Computed values

Calculations on the copper chromium tantalum sulfide Cu2Cr3TaS8 in Pmma, #51 with DFT-r2SCAN yield a mean energy of the filled sulfur 3p states measured from the Fermi level of -3.71 eV.